DFT results

| Compound | Symmetry | System | Theory | Remark | Result |
|---|---|---|---|---|---|
| electron-induced loss of a singly charged chlorine cation from gas-phase GeCl3I leaving neutral GeCl2I and 2 free electrons | - | - | ωB97M-V//ωB97X-D3(BJ) | not checked against measurements | thermodynamic threshold energy at 0 K 16.65 eV |
| bixbyite In2O3 | - | Os replacing In (Os_In), ground-state configuration in each charge state | HSE | the supercell may bias an open shell's anisotropy; not checked against measurements | CTL (+2/+1) referenced to the valence band edge, cell volume changed hydrostatically by -1.5% 2.090 eV; CTL (+2/+1) referenced to the valence band edge, cell volume changed hydrostatically by +1.5% 2.150 eV; ε(+2/+1) − E_VBM at -2% (001) biaxial strain, lowest-energy orientation 2.019 eV; ε(+2/+1) − E_VBM at +2% (001) biaxial strain, lowest-energy orientation 2.093 eV; Fermi level above E_V at which the stable charge state changes between +2 and +1, for the lowest-energy defect orientation at -1% strain under uniaxial stress along [110] 2.117 eV; Fermi level above E_V at which the stable charge state changes between +2 and +1, for the lowest-energy defect orientation at +1% strain under uniaxial stress along [110] 2.129 eV |
| non-crystalline In–Ga–Zn oxide with [In]:[Ga]:[Zn] = 4:1:1 | - | In atom (bonded to 6 O; 4.00 Å from the defect) at interstitial H (charge -1; as H on metal; nearest metals Zn at 1.6 Å, In at 1.8 Å, In at 3.0 Å, Ga at 3.2 Å and In at 3.2 Å) | LAK on r2SCAN geometries | such values missed their lab check, which had only other elements; a learned potential made the glass; usually not the lowest form at this charge | ¹¹⁵In C_Q -101 MHz |
| gas-phase reaction HfCl4 + SiF(OSiH3)3 → HfCl3F + SiCl(OSiH3)3 | - | second reactant: a molecular model of a fluoride; surface modeled: silica | CCSD(T)//ωB97X-D3(BJ) | not checked against measurements | enthalpy change from reactants to products at 298 K 34.0 kJ mol⁻¹ |
| 4H-SiC | - | N-vacancy pair (N_C–V_Si), 4H polytype, charge -3, Cs symmetry, atom: the defect's N, with 3 Si as neighbours | HSE06 at r2SCAN's lattice | - | highest local vibrational mode (LVM) frequency with only this atom allowed to move 782 cm^-1 |
| bare C54-TiSi2(001) | - | surface Ti atom (bonded to 8 Si, and to 2 C of the adsorbate; level with the adsorbate-free surface's top heavy atom) beside intact adsorbed thiophene, coverage 0.64 per nm² | RPBE ΔSCF on r2SCAN+rVV10 geometries | its lab check passed, but had no case like this; the thin slab distorts; the surface is metastable, as it has a lower form | binding energy offset of the titanium 2p3/2 photoemission peak from the substrate's own peak 0.41 eV |
| NiSi | Pnma | MnP-type structure, axes b < a < c, in tension along [011], other stresses relaxed | r²SCAN | the structure may change to another form before the highest stress; past the peak, where the crystal may have given way | lateral strain ε_lat parallel to [100] at 19.7% axial extension -7.4 % |
| gaseous AuCl(PMe3)⁺ | - | doublet, cation of: chloro(trimethylphosphine)gold | ωB97X-D3(BJ) | - | d(Au–Cl) 2.237 Å; d(Au–P) 2.278 Å; Cl-Au-P bond angle 138 degrees |
| Mo (110), bare | - | reaction MoO2Cl2 → MoO2Cl* + Cl* at a full inhibitor layer of (dimethylamino)trimethylsilane (bound by SiMe3(NMe2) → SiC5H14N* + ½ H2; 2.0 per nm²), 1.54 nm² periodic slab model | optB88-vdW//r2SCAN+rVV10 | not checked against measurements; the inhibitors move aside, over an unknown barrier | reaction energy with the products still adsorbed, referenced to the separated reactants -4.85 eV |
| hydroxylated anatase TiO2(001) at 4.7 terminal OH per 100 Å² after adsorbing 1.6 HCl per 100 Å² | - | reaction HCl(g) → HCl(surface, split or whole), in-plane supercell area: 1.28 nm2 | RPBE//r2SCAN+rVV10 | not checked against measurements | average ΔE of reaction over the coverage range from zero to the present coverage -0.33 eV; mean differential reaction energy over the coverage step from 0.8 per nm² to this coverage -0.36 eV |
| tBuNH2 adsorbed on Ru(0001), with a quarter layer of O in hcp hollows (2×2) | - | coverage 0.99 per nm², intact | r2SCAN+rVV10 | - | net atoms-in-molecules (Bader) charge on the adsorbate 0.16 e; work function change upon adsorption -1.09 eV |
| zircon-type HfSiO4 | - | Al replacing Hf (Al_Hf), chemical potentials referenced to the elemental phases | r2SCAN with HSE06 band edges | not checked against measurements | midgap formation energy 4.08 eV; thermodynamically stable charge state at E_F = E_VBM + E_g/2 -1 e |